Computed values

At the HSE06 on r2SCAN geometries level, the recoil ejection of SiF2 from the surface of α-cristobalite SiO2(101) with 4.9 F per nm², then modified (O replaced by 2 F: 0.6 per nm²) (kick along the outward normal to the group SiF2 as a whole, which has 2 Si-O bonds to the surface and whose Si lies 1.00 Å below the highest atom, 1.63 nm² cell at 0 K) (remark: not checked against measurements) shows a frozen-atom removal energy (to take neutral SiF2 far away with every atom frozen) of 10.31 eV.

At the PBEsol on r2SCAN geometries level, the recoil ejection of H from the surface of (111) surface of copper, initially bare, with 13.7 hydrogen atoms added per square nanometer (kick along the outward normal to the H atom, which has 3 H-Cu bonds to the surface and is outermost, 0.66 nm² cell at 0 K) (remark: the same calculation in r2SCAN missed its lab check on differences between elements' cohesive energies) shows a frozen-atom removal energy (to take neutral H far away with every atom frozen) of 2.77 eV.

At the PBEsol on r2SCAN geometries level, the recoil ejection of Hf from the surface of amorphous HfO2 after 2.5 per nm² O-to-2 Br replacements on the bare surface (kick along the outward normal to the Hf atom, which has 3 Hf-O and 4 Hf-Br bonds to the surface and lies 1.62 Å below the highest atom, 1.19 nm² cell at 0 K) (remark: not checked against measurements; a learned potential made the glass) shows a frozen-atom removal energy (to take neutral Hf far away with every atom frozen) of 21.36 eV.

At the RPBE on r2SCAN geometries level, the recoil ejection of Cl from the surface of initially bare Al(100), then modified (added Cl: 0.8 per nm²) (kick along the outward normal to the Cl atom, which has 2 Cl-Al bonds to the surface and is outermost, 1.27 nm² cell at 0 K) (remark: the same calculation in r2SCAN missed its lab check on differences between elements' cohesive energies) shows a frozen-atom removal energy (to take neutral Cl far away with every atom frozen) of 3.10 eV.

At the PBEsol on r2SCAN geometries level, the recoil ejection of SiF from the surface of β-Si3N4(0001) with a density of 6.0 nm⁻² F and 6.0 nm⁻² NH (kick 50° from the outward normal at a random open azimuth to the group SiF as a whole, which has 3 Si-N bonds to the surface and whose Si lies 1.28 Å below the highest atom, 1.50 nm² cell at 0 K) (remark: not checked against measurements) shows a frozen-atom removal energy (to take neutral SiF far away with every atom frozen) of 13.35 eV.

According to r²SCAN, the recoil ejection of F from the surface of a-InGaZnO4 with OH (reconstructed), OH → F at 1.7 nm⁻² (kick along the outward normal to the F atom, which has 1 F-In bond to the surface and lies 0.55 Å below the highest atom, 1.16 nm² cell at 0 K) (remark: not checked against measurements; a learned potential made the glass) has a frozen-atom removal energy (to take neutral F far away with every atom frozen) of 5.20 eV.

At the RPBE on r2SCAN geometries level, the recoil ejection of Ga from the surface of clean (110) surface of In0.5Ga0.5As (kick 50° from the outward normal at a random open azimuth to the Ga atom, which has 3 Ga-As bonds to the surface and lies 0.84 Å below the highest atom, 1.46 nm² cell at 0 K) (remark: not checked against measurements) shows a frozen-atom removal energy (to take neutral Ga far away with every atom frozen) of 4.95 eV.

At the r²SCAN level, the recoil ejection of H from the surface of clean Si(100)-p(2×2) buckled-dimer surface after addition of 6.8 H atoms per nm² (kick along the outward normal to the H atom, which has 1 H-Si bond to the surface and is outermost, 1.18 nm² cell at 0 K) (remark: this method missed its lab check on differences between elements' cohesive energies) shows a frozen-atom removal energy (to take neutral H far away with every atom frozen) of 3.51 eV.

At the RPBE on r2SCAN geometries level, the recoil ejection of Mg from the surface of clean MgO(100) after replacing O with 2 F at 5.7 nm⁻² (kick along the outward normal to the Mg atom, which has 3 Mg-O and 2 Mg-F bonds to the surface and lies 2.27 Å below the highest atom, 1.41 nm² cell at 0 K) (remark: not checked against measurements) shows a frozen-atom removal energy (to take neutral Mg far away with every atom frozen) of 9.89 eV.

According to RPBE on r2SCAN geometries, the recoil ejection of MoCl2 from the surface of (100) surface of molybdenum, initially bare, with 7.6 chlorine atoms added per square nanometer (kick along the outward normal to the group MoCl2 as a whole with ligands that it shared with its neighbours, which has 9 Mo-Mo and 2 Cl-Mo bonds to the surface and whose Mo lies 2.03 Å below the highest atom, 0.79 nm² cell at 0 K) (remark: the same calculation in r2SCAN missed its lab check on differences between elements' cohesive energies) has a frozen-atom removal energy (to take neutral MoCl2 far away with every atom frozen) of 7.55 eV.

According to r2SCAN+rVV10 on r2SCAN geometries, the recoil ejection of Si from the surface of bare NiSi(010), in the setting Pnma, whose b is the shortest axis (kick along the outward normal to the Si atom, which has 4 Si-Ni and 1 Si-Si bonds to the surface and lies 0.01 Å below the highest atom, 1.13 nm² cell at 0 K) (remark: not checked against measurements) has a frozen-atom removal energy (to take neutral Si far away with every atom frozen) of 6.41 eV.

At the RPBE on r2SCAN geometries level, the recoil ejection of F from the surface of clean TiN(100) after replacing N with 3 F at 5.6 nm⁻² (kick along the outward normal to the F atom, which has 3 F-Ti bonds to the surface and lies 2.81 Å below the highest atom, 0.71 nm² cell at 0 K) (remark: not checked against measurements) shows a frozen-atom removal energy (to take neutral F far away with every atom frozen) of 6.05 eV.

According to r2SCAN+rVV10 on r2SCAN geometries, the recoil ejection of WO from the surface of (110) surface of tungsten, initially bare, with 1.2 oxygen atoms added per square nanometer (kick along the outward normal to the group WO as a whole with ligands that it shared with its neighbours, which has 10 W-W and 2 O-W bonds to the surface and whose W lies 1.16 Å below the highest atom, 0.85 nm² cell at 0 K) (remark: the same calculation in r2SCAN missed its lab check on differences between elements' cohesive energies) has a frozen-atom removal energy (to take neutral WO far away with every atom frozen) of 13.17 eV.

At the HSE06 on r2SCAN geometries level, the recoil ejection of H from the surface of Si0.5Ge0.5(100) with Si–OH and Ge–H on each dimer, the two orientations alternating along the row (kick along the outward normal to the H atom, which has 1 H-Ge bond to the surface and lies 0.64 Å below the highest atom, 1.22 nm² cell at 0 K) (remark: not checked against measurements) shows a frozen-atom removal energy (to take neutral H far away with every atom frozen) of 3.14 eV.

According to r²SCAN, the recoil ejection of F from the surface of initially bare diamond(100), with symmetric dimers (2×1), then modified (added F: 2.0 per nm²) (kick along the outward normal to the F atom, which has 1 F-C bond to the surface and is outermost, 1.01 nm² cell at 0 K) (remark: this method missed its lab check on differences between elements' cohesive energies) has a frozen-atom removal energy (to take neutral F far away with every atom frozen) of 5.04 eV.

According to RPBE on r2SCAN geometries, the recoil ejection of O from the surface of rearranged form of fluorinated wurtzite ZnO(10-10), with F (kick along the outward normal to the O atom, which has 4 O-Zn bonds to the surface and lies 1.75 Å below the highest atom, 1.34 nm² cell at 0 K) (remark: not checked against measurements) has a frozen-atom removal energy (to take neutral O far away with every atom frozen) of 6.11 eV.

At the r2SCAN+rVV10 on r2SCAN geometries level, the recoil ejection of AlF2 from the surface of AlN(0001) with 75% of a monolayer of F, counted per top Al atom (kick along the outward normal to the group AlF2 as a whole with ligands that it shared with its neighbours, which has 3 Al-N and 2 F-Al bonds to the surface and whose Al lies 1.69 Å below the highest atom, 1.00 nm² cell at 0 K) (remark: not checked against measurements) shows a frozen-atom removal energy (to take neutral AlF2 far away with every atom frozen) of 14.17 eV.

According to RPBE on r2SCAN geometries, the recoil ejection of OH from the surface of reconstructed amorphous Al2O3 with OH (kick along the outward normal to the group OH as a whole, which has 1 O-Al bond to the surface and whose O lies 0.41 Å below the highest atom, 1.11 nm² cell at 0 K) (remark: not checked against measurements; a learned potential made the glass) has a frozen-atom removal energy (to take neutral OH far away with every atom frozen) of 5.76 eV.

At the r2SCAN+rVV10 on r2SCAN geometries level, the recoil ejection of Zr from the surface of bare m-ZrO2(-111) surface (kick along the outward normal to the Zr atom, which has 6 Zr-O bonds to the surface and lies 0.90 Å below the highest atom, 1.33 nm² cell at 0 K) (remark: not checked against measurements; the free atom's calculated spin isn't the real one's) shows a frozen-atom removal energy (to take neutral Zr far away with every atom frozen) of 23.86 eV.

According to r²SCAN, the recoil ejection of Cl from the surface of initially bare GaAs(110), then modified (added Cl: 1.5 per nm²) (kick along the outward normal to the Cl atom, which has 1 Cl-Ga bond to the surface and is outermost, 1.35 nm² cell at 0 K) (remark: not checked against measurements) has a frozen-atom removal energy (to take neutral Cl far away with every atom frozen) of 4.08 eV.

At the r2SCAN+rVV10 on r2SCAN geometries level, the recoil ejection of F from the surface of fluorinated bixbyite-type In2O3(111) with a bridging F density of 3.4 nm⁻² (kick along the outward normal to the F atom, which has 3 F-In bonds to the surface and lies 0.32 Å below the highest atom, 1.78 nm² cell at 0 K) (remark: not checked against measurements) shows a frozen-atom removal energy (to take neutral F far away with every atom frozen) of 5.83 eV.

According to PBEsol on r2SCAN geometries, the recoil ejection of Nb from the surface of clean (100) surface of NbN (kick along the outward normal to the Nb atom, which has 5 Nb-N bonds to the surface and lies 0.35 Å below the highest atom, 0.78 nm² cell at 0 K) (remark: not checked against measurements) has a frozen-atom removal energy (to take neutral Nb far away with every atom frozen) of 10.52 eV.